Simulation summary

r2SCAN+D3(BJ) predicts that ScSbSe3 [P21/m] (under uniaxial strain of +2% in the [100] direction, other dimensions fixed) has a strain energy of 2.647 meV per atom and a tension-positive uniaxial stress of 1.558 GPa.

r2SCAN+D3(BJ) gives ZnN6 [P21/c] (+2% biaxial strain in the (001) plane) a strain energy of 1.420 meV per atom and a mean in-plane stress (negative in compression) of 0.837 GPa.

PET-OMat-S (machine-learned potential) predicts that Co2AlSi2 [P-3m1] (+1.5% biaxial strain in the (10-10) plane) has a strain energy of 6.031 meV per atom and a mean in-plane stress (negative in compression) of 5.141 GPa.

PET-OMAD-S+D3(BJ) (machine-learned potential) gives 1T-HfSe2 (uniaxial strain ∥ [11-20]: -2.4%) a strain energy of 4.138 meV per atom and a tension-positive uniaxial stress of -2.477 GPa.

DFT-PBEsol gives Mg3Hf2TiIr3Ga3 [Imm2] (+1.2% biaxial strain in the (001) plane) a strain energy of 1.408 meV per atom and a mean in-plane stress (negative in compression) of 1.231 GPa.

MS2 predicts that BeO [F-43m] (-1% biaxial strain in the (110) plane) has a strain energy of 2.600 meV per atom and a mean in-plane stress (negative in compression) of -5.598 GPa.

MACE-MPA-0+D3(BJ) (machine-learned potential) predicts that chalcopyrite AgAlTe2 (under biaxial strain of +0.8% in the (110) plane) has a strain energy of 0.815 meV per atom and a mean in-plane stress (negative in compression) of 0.541 GPa.

optB86b-vdW predicts that 3R-MoSe2 [R3m] (+1.5% uniaxial strain along [1-100]) has a strain energy of 2.180 meV per atom and a tension-positive uniaxial stress of 2.340 GPa.

DFT (r2SCAN) predicts that Na2TlInBr4 [P2/m] (uniaxial strain ∥ [100]: +1.5%) has a strain energy of 0.355 meV per atom and a tension-positive uniaxial stress of 0.243 GPa.

EAM (force field) gives hcp Co [P63/mmc] (+3% shear, axes [1-100] and [0001]) a strain energy of 1.922 meV per atom and a shear stress τ of 1.926 GPa.

rVV10 gives GeZr2S3Se3 [P3m1] (under biaxial strain of -1.5% in the (10-10) plane) a strain energy of 2.602 meV per atom and a mean in-plane stress (negative in compression) of -1.265 GPa.

PET-OMat-S (machine-learned potential) predicts that ordered Hg0.25Cd0.75O [Pmmm] (uniaxial strain ∥ [010]: +1.5%) has a strain energy of 0.715 meV per atom and a tension-positive uniaxial stress of 1.085 GPa.

DFT (LDA) gives AgNCO [Cmcm] (+0.8% biaxial strain in the (010) plane) (remark: doubtful: it relaxed to a cell whose proportions differ from the given one's by over 8%) a strain energy of 0.062 meV per atom and a mean in-plane stress (negative in compression) of 0.336 GPa.

DFT (r2SCAN) predicts that In5AlAs6 [P3m1] (-0.75% uniaxial strain along [1-100]) has a strain energy of 0.398 meV per atom and a tension-positive uniaxial stress of -0.618 GPa.

DFT-PBEsol gives CdSe [R3m] (under uniaxial strain of -3% in the [1-100] direction, other dimensions fixed) a strain energy of 5.885 meV per atom and a tension-positive uniaxial stress of -2.248 GPa.

DFT (r2SCAN) predicts that MgV2O6 [C2/m] (uniaxial strain ∥ [100]: -3.6%) (remark: doubtful: a label or description may not fit the structure that was computed) has a strain energy of 1.675 meV per atom and a tension-positive uniaxial stress of -1.536 GPa.

DFT (r2SCAN) predicts that lonsdaleite Si (under biaxial strain of -3% in the (10-10) plane) has a strain energy of 27.26 meV per atom and a mean in-plane stress (negative in compression) of -7.432 GPa.

GFN1-xTB (tight binding) predicts that Ga2AlP2As [Imm2] (ε_biax = +3% in the (010) plane, all other strains zero) has a strain energy of 18.47 meV per atom and a mean in-plane stress (negative in compression) of 4.120 GPa.

DFT-PBEsol predicts that Mg4SeTe3 [I-42m] (-1.6% biaxial strain in the (001) plane) has a strain energy of 1.854 meV per atom and a mean in-plane stress (negative in compression) of -0.595 GPa.

r2SCAN+D3(BJ) gives HgSe [Pnma] (under biaxial strain of -1.5% in the (100) plane) a strain energy of 2.445 meV per atom and a mean in-plane stress (negative in compression) of -0.936 GPa.

r2SCAN+D3(BJ) gives ε-InSe [P-6m2] (+3.38% shear strain between [1-100] and [0001]) a strain energy of 0.934 meV per atom and a shear stress τ of 0.289 GPa.

PET-OMat-S (machine-learned potential) predicts that TaTe4 [P4/mcc] (+1.12% shear strain between [110] and [001]) has a strain energy of 0.132 meV per atom and a shear stress τ of 0.113 GPa.

PET-OMat-S+D3(BJ) (machine-learned potential) predicts that Al3BN2P2 [P-4m2] (under biaxial strain of +2.4% in the (001) plane) has a strain energy of 8.595 meV per atom and a mean in-plane stress (negative in compression) of 4.401 GPa.

DFT-PBEsol predicts that PbCd3Se2S2 [C2] (+4.5% shear, axes [001] and [010]) has a strain energy of 1.979 meV per atom and a shear stress τ of 0.507 GPa.

DFT (r2SCAN) gives Y2ScInN4 [P4/mmm] (-0.5% biaxial strain in the (001) plane) a strain energy of 0.891 meV per atom and a mean in-plane stress (negative in compression) of -1.896 GPa.

DFT (LDA) predicts that KLiO [Cmce] (+2.25% shear strain between [100] and [010]) has a strain energy of -0.118 meV per atom and a shear stress τ of -0.012 GPa.

vdW-DF2 gives zinc-blende GaSb [F-43m] (+2.25% shear strain between [110] and [001]) a strain energy of 1.212 meV per atom and a shear stress τ of 0.586 GPa.

SCAN predicts that BaSiN2 [I-42d] (under biaxial strain of +0.8% in the (110) plane) has a strain energy of 0.775 meV per atom and a mean in-plane stress (negative in compression) of 1.183 GPa.

DFT-PBEsol gives YGaF6 [Fm-3m] (under biaxial strain of -1% in the (001) plane) a strain energy of 2.758 meV per atom and a mean in-plane stress (negative in compression) of -2.724 GPa.

HISS+SOC gives Sn2GeSi5 [P3m1] (-1.6% biaxial strain in the (0001) plane) a strain energy of 7.657 meV per atom and a mean in-plane stress (negative in compression) of -3.344 GPa.

DFT-PBEsol predicts that Zr2Pt2GaSb [I-42d] (uniaxial strain ∥ [110]: +0.8%) has a strain energy of 0.702 meV per atom and a tension-positive uniaxial stress of 1.387 GPa.

optB88-vdW gives Ge3S5Se [Cm] (under biaxial strain of +3% in the (001) plane) a strain energy of 8.139 meV per atom and a mean in-plane stress (negative in compression) of 1.915 GPa.